Simulation summary

cyclo[C(CC)CHCH(O)CHCH]* → CHCHCH(O)CHCCC* on Ru(10-11) by RPBE//rev-vdW-DF2 (remark: not checked against measurements) -> reaction energy (each species adsorbed separately) 0.43 eV
bare m-ZrO2(-111) surface, ligand transfer O* + Hhfac → O-H* + hfac*, which hands hfac to a top Zr atom (originally bonded to 6 O), 1.33 nm² cell by rev-vdW-DF2//r²SCAN+rVV10 (remark: not checked against measurements) -> reaction energy (from the separated reactants to the product) -2.03 eV, reaction energy (from the separated reactants to the product, in the surface's lowest form found) -2.51 eV